First-principles data

With r2SCAN+DMFT on the frontier bands at 600 K, paramagnetic, we obtain for hexagonal vanadium(II) sulfide (P63/mmc) (bands: r2scan, kelvin: 600) a single-axis long-lived local moment of the paramagnetic phase with the frontier bands treated in DMFT of 2.8 μB.